DFT results

Formula  Functional  Remark  Interfacial work of separation [J m-2]
bilayer CrPS₄  r2SCAN+rVV10  this method failed a lab check: work of separation  0.257